Computed values

Q: What does HSE06 (relaxed in HSE06) give for hydrogen interstitial defect in amorphous In-Hf-Zn oxide of metal composition In:Hf:Zn = 3:1:2 (site-averaged, EF at the CBM, relative to ½H2) (remark: a learned potential made the glass; not checked against measurements; some of its traps are shallow in r2SCAN, and may ionise in a larger cell)?
A: The energy of formation for charge state -1 is 0.33 eV.

Task: estimate the HISS result for an O vacancy near the interface of SiO2 on Ge(001) (0.7 Å into the amorphous SiO2 from interface 2, at a site bonded to 1 Ge + 1 Si, Fermi level at the VBM of Ge, against O2 molecules) (remark: one site in one model; not checked against measurements).
Answer: formation energy for a defect charge of +2 6.14 eV, formation energy for a defect charge of +1 5.92 eV and formation energy for a defect charge of 0 4.39 eV